Calculated properties

At the HSE06 level, interstitial Si near the interface of HfO2/SiO2 on Si(001) (2.6 Å into the amorphous SiO2 from interface 1, the upper (001) face of Si against SiO2, bonded to 2 O at charge +2, bonded to 1 O + 2 Si at charge -2) (remark: one site in one model; one charge is only metastable; includes a wider rearrangement of the stack; the defect moves or rebonds away from this site; this method missed its lab check; includes rebonding) shows a vertical level above valence band of Si (charge +1 to 0) of 1.06 eV, a relaxation energy after the vertical transition (charge +1 to 0) of 1.65 eV and a mass-weighted displacement ΔQ between the charge states (+1/0) of 16.3 amu^½ Å.

According to HSE06, a silicon vacancy close to the Si(001)/Si2N2O interface (7.8 Å from interface 1 into the Si, bonded to 4 Si atoms) (remark: one site in one model; a nearby site is lower; a lower state of another sort isn't counted; this method missed its lab check; includes rebonding) has a vertical level above valence band of Si (charge -1 to -2) of 1.28 eV, a relaxation energy after the vertical transition (charge -1 to -2) of 0.29 eV, a vertical level above valence band of Si (charge -2 to -1) of 0.76 eV, a relaxation energy after the vertical transition (charge -2 to -1) of 0.23 eV and a mass-weighted displacement ΔQ between the charge states (-1/-2) of 2.3 amu^½ Å.

At the HSE06 level, interstitial H near the interface of nitrided SiO2 on Si(110) (9.4 Å into the Si from interface 1, bonded to 2 Si at charge +1, bonded to 1 Si at charge -1) (remark: one site in one model; a metastable level; this method missed its lab check) shows a vertical level above valence band of Si (charge +1 to 0) of 0.98 eV, a relaxation energy after the vertical transition (charge +1 to 0) of 0.06 eV, a vertical level above valence band of Si (charge 0 to +1) of 0.85 eV, a relaxation energy after the vertical transition (charge 0 to +1) of 0.06 eV and a mass-weighted displacement ΔQ between the charge states (+1/0) of 1.1 amu^½ Å.